DFT results

We ran PBEsol on the fcc Cu Σ9 (221)[1-10] symmetrical tilt grain boundary containing Al (solute coverage 1.3 atoms/nm²) (remark: the same calculation in r2SCAN missed its lab check; the solute's site lies off the boundary plane) and found that its minimum segregation energy over all sites, relative to the most stable bulk Cu site (negative if bound) is -0.05 eV.